- (103) Sr2ZnF2 surface (No. 139): r2SCAN surface formation energy 0.5 J/m^2
- (111) Ta2Nb4PtAl surface (No. 47): r2SCAN surface formation energy 2.3 J/m^2
- (001) Rb2MnZr3O2F12 surface (No. 44), alternative termination: r2SCAN+U+rVV10 surface formation energy 0.6 J/m^2
- (10-2) CoCr(BO3)2 surface (No. 13): r2SCAN+U surface formation energy 1.6 J/m^2